First-principles data

r2SCAN ΔSCF on r2SCAN+rVV10 geometries run on clean (001)-oriented C54 TiSi2 surface, Cl atom (bonded to Ti of the surface) of reacted SiCl4 (split into Cl3Si (on Si and Ti) and Cl (on Ti)), areal coverage of 0.64 per square nanometer (remark: its lab check passed, but had no case like this; the thin slab distorts; the surface is metastable, as it has a lower form; other products may be lower) finished: Fermi-referenced Cl 2p3/2 XPS binding energy calibrated to a single measured peak = 198.07 eV
r2SCAN meta-GGA run on amorphous InGaZnO4 quenched at 3 K/ps, O atom (bonded to 1 In, 1 Ga and 1 Zn; 3.86 Å from the defect) at interstitial H (charge -1; as a hydroxyl; nearest metals In at 2.3 Å, Ga at 2.5 Å, In at 2.5 Å, Ga at 2.8 Å and Zn at 3.0 Å) (remark: not checked against measurements; a learned potential made the glass; metals trap two of the electrons, and in HSE06 such forms are almost never as stable as charge +1; without the cell's charged background, about 0.2 eV higher per unit of positive charge; with the core hole its sign may differ) finished: initial-state oxygen 1s core-electron binding energy minus its mean value in the film without defects = 0.09 eV, defect-induced initial-state shift in the O 1s binding energy of the same atom = -0.01 eV
RPBE//rev-vdW-DF2 run on dissociation of adsorbed cyclo[CCHCHCHCHCH] into cyclo[CCCHCHCHCH]* and H* on Ru(10-15) finished: Ea from the adsorbed reactant = 0.81 eV
r2SCAN meta-GGA run on V2AlC (space group P63/mmc), interstitial Cu finished: atomic magnetic moment of copper = 0.0 μ_B, relaxation volume ΔV_rel = 11.4 Å³, shortest Cu-Al interatomic distance = 2.14 angstrom, shortest Cu-V interatomic distance = 2.69 angstrom
r2SCAN+rVV10 run on Zn and W co-doped wurtzite AlN (6.25% and 2.08% of cation sites, respectively), stress-free, single Al44Zn3WN48 special quasirandom structure, collective polarization reversal through the hexagonal-BN-like intermediate finished: average relative displacement of anions and cations on polarization reversal = 1.176 angstrom, path-averaged effective charge of an anion = -2.98 e
r2SCAN ΔSCF on r2SCAN+rVV10 geometries run on hydroxylated α-Al2O3(0001) surface with 15.3 bridging OH groups per nm², surface O atom (bonded to H and 2 Al, and to Ga of the adsorbate; donating 2 H bonds to O; level with the adsorbate-free surface's top heavy atom) beside intact adsorbed GaCl, areal coverage of 0.73 per square nanometer (remark: its lab check passed, but had no case like this; partly dissociated, with a bond stretched by over 18%) finished: EB(O 1s) (adsorbate-free surface E_vac = 0, calibrated to one experimental line) = 535.72 eV, O 1s chemical shift referenced to the substrate's own O 1s line = 1.48 eV, O 1s CLS in the initial-state approximation, relative to the substrate peak = 1.11 eV, relaxation contribution to the O 1s chemical shift with respect to the substrate peak = 0.37 eV
r2SCAN+rVV10 run on Co(CO)3(NO) adsorbed on α-cristobalite SiO2(101) with 2.4 × 10¹⁴ OSiMe3 and 2.4 × 10¹⁴ OH per cm², intact molecule, surface coverage 0.61 nm^-2 (remark: not checked against measurements; one of several forms of this termination) finished: adsorption energy (negative if bound) = -0.53 eV
r2SCAN+rVV10 run on a bilayer of MoSSe (Se-Mo-S from the bottom) on MoSSe (S-Mo-Se from the bottom) in AbA BcB stacking, sites lettered from the bottom, anions in capitals, doped by two symmetric gates, carriers at 300 K, atoms held fixed (remark: not checked against measurements) finished: fraction of carriers in layer 1 from the bottom at a hole density of 3×10¹³ cm⁻² = 0.47, fraction of carriers in layer 2 from the bottom at a hole density of 3×10¹³ cm⁻² = 0.53, fraction of carriers in layer 1 from the bottom at a hole density of 1×10¹³ cm⁻² = 0.46, fraction of carriers in layer 2 from the bottom at a hole density of 1×10¹³ cm⁻² = 0.54, fraction of carriers in layer 1 from the bottom at a hole density of 0.3×10¹³ cm⁻² = 0.45, fraction of carriers in layer 2 from the bottom at a hole density of 0.3×10¹³ cm⁻² = 0.55
r2SCAN meta-GGA run on beta-Si3N4, chromium-for-silicon substitution (CrSi) finished: Cr local moment for q = -1 (PAW sphere) = 2.46 μ_B, Cr local moment for q = -2 (PAW sphere) = 3.08 μ_B
r2SCAN+rVV10//rev-vdW-DF2 run on reaction Al(C2H5)(EtCp)* → Al(C2H5)* + (EtCp)* on Al-terminated RuAl(100) (remark: the same calculation in rev-vdW-DF2 missed its lab check) finished: Ea from the adsorbed reactant = 0.72 eV
transition-state theory with Eckart tunneling on ωB97M-V//ωB97X-D3(BJ) run on gas-phase protolysis Si(CH3)3(N(CH3)2) + HCl → SiCl(CH3)2(N(CH3)2) + CH4 (remark: this method missed its lab check on rates) finished: log10 of the reaction efficiency k/k_coll at 100 °C in the high-pressure limit = -22.4, log10 of the reaction efficiency k/k_coll at 200 °C in the high-pressure limit = -18.7, log10 of the reaction efficiency k/k_coll at 300 °C in the high-pressure limit = -16.2, log10 of the reaction efficiency k/k_coll at 400 °C in the high-pressure limit = -14.5
r2SCAN with HSE06 band edges run on beta-Ga2O3 (space group C2/m), In on Ga's site, on the 4i site with 6 O neighbours at a mean 2.00 Å, in the growth that favours it most, with chemical potentials relative to the elements of -2.99 eV for In and -3.57 eV for Ga (remark: not checked against measurements) finished: formation energy (charge 0, Fermi level at VBM) = 0.33 eV, defect formation energy with EF halfway between the VBM and CBM = 0.33 eV
r2SCAN+rVV10 with PBEsol's Born charges and ε∞ run on rutile TiO2 with 1 Ge for Ti in 8 formula units, (001) film at -2% biaxial strain, space group C2/m, the ideal rutile cell's axes a ≤ b, single domain at 0 K and fixed strain (remark: this method missed its lab check; undoped rutile TiO2 comes out much too soft) finished: smallest principal static dielectric constant εs,min = 100, intermediate principal static dielectric constant = 132, highest principal value of the static permittivity tensor = 178
ωB97M-V without VV10//ωB97X-D3(BJ) run on gaseous Sn(OH)4, name: tetrahydroxotin finished: dipole moment μ = 0.02 D
r2SCAN+rVV10 run on H-terminated Ge(001)-(2×1), neutral Sn atom on Ge's site, 1.28 nm² supercell (remark: this method missed its lab check) finished: segregation energy to the 6th atomic layer from the 9th (negative = energetically favored) = -0.01 eV
ωB97M-V/SMD//B3LYP-D4 run on aqueous cleavage of the Si-O bond of Si(OH)2-O in the ring Si(OH)2O(Si(OH)2O)2 (a cluster model of strained SiO2) by HF2⁻, 1 M etchant, 3 more waters treated explicitly, associative channel, distinct from the lowest-lying path found (remark: this method missed its lab check; a structure keeps a stray imaginary mode) finished: free energy of activation ΔG_act (25 °C, max. rise from reactants or any prior minimum) = 49.6 kJ/mol
ωB97M-V/SMD//B3LYP-D4 run on aqueous SiH-Si across the dimer of a nine-atom cage cut from Si(100) and capped with H, reactant, before attack at the bond written as a dash finished: bond order (Wiberg) of the Si–Si linkage to the departing fragment = 0.98, intrinsic atomic orbital (IAO) charge on the Si center = 0.05 e, IAO charge on the leaving Si = 0.04 e, highest occupied molecular orbital (HOMO) energy = -8.945 eV, E(LUMO) (may correspond to a diffuse state) = 0.280 eV
r2SCAN+rVV10 run on wurtzite GaN with Ca on 16.7% of the cation sites and Si on 16.7% of the cation sites, (0001) film at -2% biaxial strain, one quasi-random Ga32Ca8Si8N48 cell finished: effective coordination number around N = 3.3, average first-shell bond length of N = 1.890 angstrom
DFT-LDA run on a stack of MoS2, WS2 and WS2 (bottom to top) in AbA BaB AbA stacking, sites lettered from the bottom, anions in capitals, strained to a common lattice (remark: not checked against measurements) finished: distance between neighboring atomic planes at the interface of layers 1 and 2 from the bottom = 2.938 angstrom, distance between neighboring atomic planes at the interface of layers 2 and 3 from the bottom = 2.950 angstrom
a collision-limit estimate on PBE0-D3(BJ) run on gas-phase reaction NiCl2(tmeda) → NiCl2 + tmeda, tmeda: tetramethylethylenediamine (remark: not checked against measurements) finished: log10 of the upper-bound first-order rate constant (s⁻¹) in the high-pressure limit at 200 °C = -5.7, log10 of the upper-bound first-order rate constant (s⁻¹) in the high-pressure limit at 300 °C = -1.5, log10 of the upper-bound first-order rate constant (s⁻¹) in the high-pressure limit at 400 °C = 1.4
r2SCAN meta-GGA run on GaN (gallium nitride) (space group P63mc), hexagonal wurtzite, hydrostatic pressure held at 4 GPa, stretched along [2-1-10], other stresses kept at their hydrostatic values, stress and strain zeroed after pressurization finished: true stress in tension at 15% strain = 33.1 GPa, true stress in tension at 17.5% strain = 36.0 GPa, true stress in tension at 20% strain = 38.3 GPa, true stress in tension at 22.5% strain = 39.3 GPa, true stress in tension at 23.8% strain = 39.5 GPa, true stress in tension at 25% strain = 39.4 GPa
r2SCAN meta-GGA run on CaF2 (calcium fluoride) (space group Fm-3m), phosphorus-for-fluorine substitution (PF) finished: Q_Bader(P), q = +6 = 4.03 e, Q_Bader(P), q = +4 = 2.33 e, Q_Bader(P), q = +2 = 0.83 e, Q_Bader(P), q = +1 = 0.10 e, Q_Bader(P), q = 0 = -0.58 e, Q_Bader(P), q = -1 = -1.23 e
harmonic transition-state theory on optB88-vdW//rev-vdW-DF2 run on reaction Ta(N(CH3)2)3(NH2)* + H* → Ta(N(CH3)2)2(NH2)* + HN(CH3)2* on N-terminated ε-TaN(10-11) (remark: the same calculation in rev-vdW-DF2 missed its lab check on barriers) finished: base-10 logarithm of the per-site forward rate constant in s⁻¹ at 200 °C and unit coverages = -9.3, base-10 logarithm of the per-site forward rate constant in s⁻¹ at 300 °C and unit coverages = -5.3, base-10 logarithm of the per-site forward rate constant in s⁻¹ at 400 °C and unit coverages = -2.5, log10 of the reverse rate constant in s⁻¹ at 300 °C, per site at unit coverages = -4.0
LAK on r2SCAN geometries run on amorphous InGaZnO_x (In/Ga/Zn molar ratio 1/1/4), O atom (bonded to 1 Ga and 3 Zn; 2.54 Å from the defect) at an O vacancy (charge +2; the missing O was bonded to 1 In and 3 Zn; nearest metals Zn at 2.4 Å, Zn at 2.4 Å, Zn at 2.4 Å, In at 2.6 Å and Zn at 3.1 Å) (remark: such values missed their lab check; a learned potential made the glass; includes a lasting rearrangement of the glass) finished: ¹⁷O quadrupole coupling C_Q (eQV_zz/h) = 1.33 MHz
r2SCAN-D4//ωB97X-D3(BJ) run on gas-phase AlHCl fragmenting into AlH and atomic chlorine (remark: not checked against measurements) finished: BDE at 0 K = 3.99 eV
r2SCAN meta-GGA run on beta-SiC, cadmium-for-carbon substitution (CdC) finished: minimum Cd–Si interatomic distance in charge state +4 = 2.39 angstrom, Cd dopant offset from the lattice site at q = +4 = 0.01 angstrom, minimum Cd–Si interatomic distance in charge state +3 = 2.36 angstrom, Cd dopant offset from the lattice site at q = +3 = 0.31 angstrom
LAK run on oxygen vacancy in a stack of (001)-oriented monoclinic HfO2 between two TiN(111) electrodes, distance to the outermost electrode plane 4.5 Å, interface 1, in HfO2 (monoclinic), coordination 3 Hf, sheet density 6.3×10¹³ cm⁻² (remark: one site in one model) finished: Bader charge transfer from defect to electrode, in electrons gained by the electrode = 0.03
rev-vdW-DF2 run on the reaction C2H2* + O* → CHC* + OH* on W(110) finished: C–H distance in the transition state, breaking bond = 1.55 angstrom, forming H-O bond distance at the TS = 1.24 angstrom, modulus of the imaginary harmonic frequency of the transition structure on a rigid slab = 1569 1/cm, q_ads(TS), net Bader charge = -2.19 e, ΔE_ZPE‡ for the forward reaction = -0.15 eV
RPBE run on O at the coincidence interface of Cu(111) with Ti-terminated TiN(111), one solute atom per 0.66 nm², matched at 4:3 surface cells, rotated by 30°, TiN strained by -2.4% and -2.4% (remark: the same calculation in r2SCAN missed its lab check; an idealized interface, with no sites tried inside the TiN; the conductor would break within itself first) finished: Rice-Wang embrittlement energy per solute atom, signed negative for embrittlers and positive for cohesion enhancers, solute ending up on the TiN fracture surface = -2.58 eV
ωB97X-D3(BJ) run on gaseous Cu(OEt), name: ethoxocopper finished: Cu–O interatomic distance = 1.799 angstrom
DFT (PBEsol) run on wurtzite ZnO (space group P63mc), As on Zn's site, charge +1 (remark: rough, as an atom is too loosely held to be harmonic; rough, as it relaxed to another structure than r2SCAN's; that move may be an artifact of one k-point) finished: As–O stretching force constant for the 2 nearest O neighbors = 9.2 eV/Å², As–O stretching force constant for the 3rd nearest O atom = 7.5 eV/Å², As–O stretching force constant for the 4th nearest O atom = 0.5 eV/Å²
PBEsol + Boltzmann transport run on Mo/Si-terminated A15 Mo3Si(100) roughened by 0.5 monolayer of its own atoms on random lattice sites, mean of 2 samples, 95 Å² surface cell (remark: the same calculation in r2SCAN missed its lab check on pure metals) finished: diffusivity of surface scattering, 1 - p (0 if perfectly specular) = 0.830, excess resistivity × film thickness per surface, thick-film limit, mean over current directions = 16.47 μΩ cm nm, thick-film resistivity increase times thickness per surface for current along the lower-resistivity of two perpendicular in-plane axes = 16.17 μΩ cm nm, product of film thickness and surface-induced resistivity increase per surface (thick film, current along the more resistive of two orthogonal in-plane directions) = 16.77 μΩ cm nm